Calculated properties

At the r2SCAN meta-GGA level, the (102) orthorhombic Pd1 Th1 surface (Pnma) shows a surface energy of 1.2 J/m2.

According to r2SCAN meta-GGA, the (10$\bar{2}$) monoclinic LaTaO$_{4}$ surface (P2$_{1}$/c) has a surface energy of 1.0 J/m2.

According to r2SCAN+rVV10, the (110) L1₂-ordered Pt$_{3}$Ag surface has a surface energy of 2.0 J/m2.

At the r2SCAN meta-GGA level, the (14$\bar{5}$0) rhombohedral Cd3 Ir1 La3 surface (R$\bar{3}$) shows a surface energy of 0.8 J/m2.

According to r2SCAN meta-GGA, the (110) tetragonal Sn1 Ta2 W1 surface (P4$_{2}$/mmc) has a surface energy of 2.3 J/m2.

At the r2SCAN meta-GGA level, the (111) surface of IrZn3 (Pm-3m) shows a surface energy of 1.1 J/m2.

At the r2SCAN meta-GGA level, the (101) surface of Zr2Ni3Si4 (Cmce) (no spin) shows a surface energy of 1.8 J/m2.

According to r2SCAN meta-GGA, the (10$\bar{2}$) monoclinic B6 F2 O11 Sr3 surface (P2$_{1}$) has a surface energy of 0.8 J/m2.

At the r2SCAN+rVV10 level, the (10$\bar{1}$) monoclinic As3 Cd2 Ge2 P1 surface (C2) shows a surface energy of 0.9 J/m2.

According to r2SCAN meta-GGA, the (100) surface of MgSb4O8 (P1) has a surface energy of 0.3 J/m2.

According to DFT (PBEsol), the (331) Heusler Ni$_{2}$NbGa surface (spin-unpolarized) has a surface energy of 2.1 J/m2.

According to r2SCAN meta-GGA, the (21$\bar{3}$0) hexagonal Co3 Fe1 Ni3 surface (P6$_{3}$/m) has a surface energy of 2.4 J/m2.

According to r2SCAN+rVV10, the (110) surface of OsIn32As7P24 (P2) has a surface energy of 0.8 J/m2.

According to r2SCAN+rVV10, the (010) surface of K2SiAs2 (Ibam) has a surface energy of 0.3 J/m2.

At the r2SCAN meta-GGA level, the (10$\bar{1}$2) hexagonal Ir1 Ti1 Zn1 surface (P6$_{3}$/mmc) (remark: perhaps lowered by a distortion) shows a surface energy of 1.7 J/m2.

According to r2SCAN+rVV10, the (011) orthorhombic N2 Ti3 surface (Immm) has a surface energy of 2.6 J/m2.